First-principles data

Crystal & Space group & Case & Theory & Bulk modulus [GPa] \\
\hline
HfPd2Cu & Pmmn & - & PET-MAD-S 1.6 (machine-learned potential) & 152 \\
LiMgPtBi & F-43m, #216 & on the lattice of LiMgPtSb & MACE-MPA-0 (machine-learned potential) & 99 \\
Co2Ni3Al3 & P4/mmm, #123 & - & PET-OMat-S (machine-learned potential) & 162 \\
Zr5Bi4 & P63/mcm & - & PET-MAD-S 1.6 (machine-learned potential) & 93 \\
MnCo2Mg3 & P4/mmm, #123 & on the lattice of MnCo2Tl3 & HSE06 & 18 \\
Cs4HClBr2 & P2/m, #10 & - & PET-OMAD-S (machine-learned potential) & 12 \\
CsCl-type ScCu & - & - & r²SCAN & 95 \\
Pt3PdNi4 & Pmm2, #25 & - & EAM (force field) & 207 \\
Cu3SbS4 & P-43m, #215 & - & PET-MAD-S 1.6 (machine-learned potential) & 17 \\
Ba2UMgS6 & Fm-3m & - & SevenNet-l3i5 (machine-learned potential) & 62 \\
SrNiO3 & P63mc & - & GGA-PBEsol & 83 \\
NbRuCoGa & F-43m, #216 & - & GGA-PBEsol & 231 \\
ZrCu2Ni2In & P-4m2 & - & PET-OMat-S (machine-learned potential) & 138 \\
Ti3MoIn2 & Cmmm & - & GGA-PBEsol & 130 \\
SrLa2Te2F4 & I4/mmm, #139 & - & GGA-PBEsol & 75 \\
Hf3TaBi2As2 & P3m1, #156 & on the lattice of Hf3ZrBi2As2 & PET-OMAD-S (machine-learned potential) & 103 \\
Zr2PtS6 & P-3m1, #164 & - & r2SCAN+D3(BJ) & 43 \\
Y3Lu3Al2N & Fmm2, #42 & - & GGA-PBEsol & 70 \\
HgBe4S5 & I-4, #82 & - & SevenNet-0 (machine-learned potential) & 73 \\
MgAl2SnO6 & P-3m1, #164 & - & HSE06+D3 & 83 \\
Ti8Fe6IrRh & I4/mmm, #139 & - & GGA-PBEsol & 210 \\
SnMnCrO6 & P312, #149 & - & MACE-MPA-0 (machine-learned potential) & 173 \\
Mn14FeCo & P4/mmm, #123 & - & MEAM (force field) & 142 \\
CdAuSb & P63mc, #186 & on the lattice of MgAuSb & GGA-PBEsol & 91 \\
ordered Hg0.25Mg0.75S & R3m, #160 & - & GGA-PBEsol & 59 \\
Nb2Mn3Au & P63/mmc, #194 & - & MACE-MPA-0 (machine-learned potential) & 176 \\
L12 VRh3 & - & - & LDA & 303 \\
Sn3SSeTe & Cm & - & GGA-PBEsol & 49 \\
MgPb4SSe4 & I4/m, #87 & - & PET-OMAD-S (machine-learned potential) & 50 \\
TiCo4Ga3 & Pmmm, #47 & - & MACE-MPA-0 (machine-learned potential) & 177 \\
Pd3AuSn2Sb6 & R-3 & - & MACE-MPA-0 (machine-learned potential) & 73 \\
PdInCl6 & P-1, #2 & - & PET-OMAD-S (machine-learned potential) & 28 \\